Task: estimate the r2SCAN on r2SCAN+rVV10 geometries result for a surface Hf atom (bonded to 5 O and 2 F, and to O of the adsorbate; 1.4 Å below the adsorbate-free surface's top heavy atom) beside reacted hexafluoroacetylacetone (enol) (split into C5HF6O2 (on Hf) and H (on O)) on fluorinated monoclinic HfO2(001) with 7.6 × 10¹⁴ bridging F atoms/cm² (coverage 0.95 per nm²) (remark: one of several forms of this termination; the surface is metastable, as it has a lower form; other products may be lower).
Answer: net Bader charge of the hafnium atom in the ground state 2.74 e and Bader charge of Hf with the core hole (hole charge included) 2.91 e